zinc blende CSi (strained +1.5% in shear between [110] and [001]) was studied in Vashishta (force field), where its total energy per atom referenced to zero strain equals 0.995 meV/atom and its shear stress τ equals 2.052 GPa. SnS2 [R-3m] (+1.5% uniaxial strain along [1-100]) was studied in optB88-vdW, where its total energy per atom referenced to zero strain equals 1.649 meV/atom and its uniaxial stress σ (positive in tension) equals 1.508 GPa. Within GFN1-xTB (tight binding), NTi2 [P-3m1, trigonal] (strained +1.2% in shear between [11-20] and [1-100]) is found to have a total energy per atom referenced to zero strain of 0.503 meV/atom and a shear stress τ of 1.092 GPa. HfN3NbZr [P3m1, trigonal] (-2.25% equibiaxial strain in (0001)) was studied in HSE03 (remark: doubtful), where its total energy per atom referenced to zero strain equals 18.11 meV/atom.